Simulation summary

* MnSbS3 [R-3]: rVV10 electron effective mass m* 0.83 m_0
* TiSiO4 [R-3m], at a pressure of 4 GPa: DFT (PBE) electron effective mass m* 1.25 m_0
* MgPb4SSe4 [I4mm], +2.4% biaxial (110) strain at constant perpendicular cell length: DFT (PBE) electron effective mass m* 0.34 m_0
* MgCdCl4 [P2/m]: PBEsol+D3 electron effective mass m* 0.37 m_0
* high quartz (SiO2), +0.75% axial strain in the [1-100] direction: DFT (r2SCAN) electron effective mass m* 0.52 m_0; vs observed: SiO2 (amorphous): electron mass = 0.5 m_e (film, tunnelling effective mass, thermally grown thin oxide, Fowler-Nordheim tunnelling)
* Zn3InScO6 [R3m], at the lattice parameters of Zn3InGaO6: SCAN electron effective mass m* 0.31 m_0
* Mo2S3Te [P3m1]: GLLB-SC electron effective mass m* 0.57 m_0
* Ba3GeTe4 [Pm-3m]: DFT (PBEsol) electron effective mass m* 0.15 m_0
* rhombohedral CsGeBr3: DFT (PBE) electron effective mass m* 0.25 m_0
* MgCdCu4Si2Se8 [Pm], +2% (001) biaxial strain: DFT (PBEsol) electron effective mass m* 0.08 m_0
* Sc2In2GaN5 [R3m], +1% axial strain in the [0001] direction: DFT (r2SCAN) electron effective mass m* 0.41 m_0
* PbGeSSe [Pmn2_1], strained +1.5% in shear between [001] and [100]: RPBE electron effective mass m* 0.17 m_0
* tetragonal Cu2HgI4, +2.4% axial strain in the [110] direction: GLLB-SC electron effective mass m* 0.29 m_0
* GaGe2SbS5, 2D form, at the lattice parameters of ScGe2SbS5: DFT (PBEsol) electron effective mass m* 0.17 m_0
* W2SSe3, sheet, +1% uniaxial strain in its plane, at right angles to a shortest lattice vector: DFT (r2SCAN) electron effective mass m* 0.32 m_0
* Sc4InN5 [R-3m], +3% biaxial (0001) strain at constant perpendicular cell length: DFT (PBEsol) electron effective mass m* 0.39 m_0